{"formula": "cubic GaSb", "sg": "No. 205", "xc": "GGA-PBEsol", "minimum optical phonon frequency ω_min at the Γ point (imaginary modes negative) [cm^-1]": 43.45}
{"formula": "rhombohedral ordered AlSe₀.₅S₀.₅", "sg": "No. 160", "xc": "PBE+D3(BJ)", "minimum optical phonon frequency ω_min at the Γ point (imaginary modes negative) [cm^-1]": 73.44}
{"formula": "SiC", "sg": "P-6m2", "case": "+2% uniaxial strain along [1-100]", "xc": "rev-vdW-DF2", "minimum optical phonon frequency ω_min at the Γ point (imaginary modes negative) [cm^-1]": 60.36}
{"formula": "orthorhombic AsGa₂N₃", "sg": "No. 44", "xc": "GGA-PBEsol", "minimum optical phonon frequency ω_min at the Γ point (imaginary modes negative) [cm^-1]": 56.56}
{"formula": "InGa3N4", "sg": "Pm", "case": "+2% uniaxial strain along [010]", "xc": "GGA-PBE", "minimum optical phonon frequency ω_min at the Γ point (imaginary modes negative) [cm^-1]": 105.2}
{"formula": "MgZnTe2", "sg": "P-4m2", "xc": "PET-MAD-S 1.6 (machine-learned potential)", "minimum optical phonon frequency ω_min at the Γ point (imaginary modes negative) [cm^-1]": 59.30}
{"formula": "Sb₂Te₃", "case": "ultrathin sheet", "xc": "GGA-PBEsol", "minimum optical phonon frequency ω_min at the Γ point (imaginary modes negative) [cm^-1]": 48.38}
{"formula": "cubic LaB₆", "sg": "No. 221", "xc": "GGA-PBEsol", "minimum optical phonon frequency ω_min at the Γ point (imaginary modes negative) [cm^-1]": 185.3}